Computed values

| Formula | Space group | System | Functional | Remark | Result |
|---|---|---|---|---|---|
| bare Si(100), with buckled dimers (p(2×2)) | - | reaction Si3H8 → SiH2(SiH3)* + SiH3*, 1.18 nm² cell | optB88-vdW//r2SCAN+rVV10 | r2SCAN+rVV10 missed its lab check on barriers; a higher saddle may lie on the way; a lower path may exist; an unconfirmed saddle | reaction barrier from the adsorbed state 0.75 eV; TS energy relative to separated reactants -0.14 eV |
| CH2C(O)CHCHCH/Mo(110) | - | - | rev-vdW-DF2 | - | q_ads (Bader) -1.79 e; adsorbate-induced work function change, one adsorbate per 1.12 nm² -0.53 eV; top harmonic vibrational frequency of the adsorbed species 3070 cm-1 |
| relaxed (1 2 1) fault (1/2[1 -1 1] APB → R ≈ [0.59 -0.59 0.59]) in the CsCl-type phase of RuAl | - | - | RPBE | not checked against measurements; it slid to another displacement vector as it relaxed | antiphase boundary energy 0.865 J/m^2 |
| gas-phase dissociation BH2(tBu)⁺ (rearranged) → BH2 + tBu⁺ | - | - | ωB97M-V//ωB97X-D3(BJ) | not checked against measurements | reaction energy for dissociation at 0 K 1.63 eV |
| the aqueous cleavage of the Si-O bond of Si(CH3)(OH)2-OSiH3 (a cluster model of a low-k organosilicate) by two HF | - | 3 further explicit waters, etchant at 1 mol/L, its parts already together, associative path | ωB97M-V/C-PCM//B3LYP-D4 | this method missed its lab check | ΔG(separated reactants → reactant complex) at 25 °C 33.0 kJ/mol; G_rel of the 1st TS (forming Si–F bond, 25 °C, zero at separated reactants) 77.9 kJ/mol; G(first intermediate, adduct) − G(separated reactants) at 25 °C 59.0 kJ/mol; ΔG(separated reactants → TS2) at 25 °C with 3 H transfers in TS2 68.0 kJ/mol; Gibbs energy ΔG of the 2nd intermediate (addition complex) relative to the infinitely separated reactants at 25 °C 47.0 kJ/mol; ΔG_PC relative to isolated reactants (T = 25 °C) 14.2 kJ/mol |
| bulk HfF4 | C2/c | etch reaction HfF4(s) + 3 CH3OH(g) → HfF(OCH3)3(g) + 3 HF(g) | r2SCAN+rVV10 | - | net reaction energy per atom removed 4.04 eV |
| SiO2 on the basal planes of 4H-SiC | - | C atom (bonded to 1 C at 1.47 Å and 3 Si at 1.83 to 1.92 Å; bonded to the added C; 3.4 Å into the 4H-SiC from the interface at the C face (000-1) of 4H-SiC) at interstitial C (charge -1; spin moment 1 μB; 2.2 Å into the 4H-SiC from the interface at the C face (000-1) of 4H-SiC) in a stack | HSE06 ΔSCF | atoms' shifts narrowly missed their lab check; one small model of the interface; the mean of any spin-split line | C 1s core-level shift relative to the same atom in the defect-free structure -0.48 eV |
| amorphous In-Ga-Zn-O (In:Ga:Zn = 3:2:1) | - | 14 O atoms (those within 4 Å of the defect) at interstitial H (charge -1; as H on metal; nearest metals In at 1.9 Å, In at 1.9 Å, Zn at 2.7 Å, In at 3.2 Å and In at 3.3 Å) | r2SCAN meta-GGA | not checked against measurements; a learned potential made the glass; usually not the lowest form at this charge; without the cell's charged background, about 0.2 eV higher per unit of positive charge | average initial-state O 1s core-level binding energy shift relative to the same atoms in the defect-free structure -0.20 eV |